Calculated properties

We ran r2SCAN+rVV10 on BaAl2Se2S2 (Cccm) (at 600 K) and found that its upper cut-off frequency enclosing 50% of the integrated spectral thermal conductivity κ(ω) is 42 cm-1 and its upper cut-off frequency enclosing 90% of the integrated spectral thermal conductivity κ(ω) is 161 cm-1.

When Na<sub>4</sub>Cd<sub>2</sub>Si<sub>3</sub>O<sub>10</sub> (C2/c, no. 15) (300 K) is calculated with r2SCAN, the upper cut-off frequency enclosing 50% of the integrated spectral thermal conductivity κ(ω) is 49 cm-1 and the upper cut-off frequency enclosing 90% of the integrated spectral thermal conductivity κ(ω) is 156 cm-1.

We ran r2SCAN on Zn<sub>2</sub>(TeO<sub>3</sub>)F<sub>2</sub> (Pnma, no. 62) (300 K) and found that its upper cut-off frequency enclosing 50% of the integrated spectral thermal conductivity κ(ω) is 51 cm-1 and its upper cut-off frequency enclosing 90% of the integrated spectral thermal conductivity κ(ω) is 178 cm-1.

We ran r2SCAN on La<sub>3</sub>ONS<sub>2</sub> (C2/m, no. 12) (600 K) and found that its upper cut-off frequency enclosing 50% of the integrated spectral thermal conductivity κ(ω) is 50 cm-1 and its upper cut-off frequency enclosing 90% of the integrated spectral thermal conductivity κ(ω) is 119 cm-1.